DFT results

amorphous InGaZnO4, O atom (bonded to 1 Ga and 2 Zn; 3.32 Å from the defect) at an O vacancy holding one H (charge +1; as H on metal; the missing O was bonded to 1 In, 2 Ga and 1 Zn; nearest metals Ga at 1.8 Å, Zn at 2.1 Å, In at 2.3 Å, Ga at 2.3 Å and Ga at 3.4 Å)
functional: DFT (r2SCAN)
remark: not checked against measurements; a learned potential made the glass; without the cell's charged background, about 0.2 eV higher per unit of positive charge; with the core hole its sign may differ
initial-state O 1s binding-energy shift (relative to its element's mean in the defect-free film): -0.42 eV
initial-state O 1s binding-energy shift (relative to the same atom without the defect): 0.15 eV